DFT-PBEsol run on TiAg4 (space group I4/m) (remark: without LO-TO splitting) finished: highest zone-center phonon frequency = 216 cm⁻¹
PET-MAD-S 1.6+D3(BJ) (machine-learned potential) run on CuAlTe2 (copper aluminum telluride) (space group Pm) finished: lowest optical phonon at the zone centre (negative if imaginary) = 33.57 cm⁻¹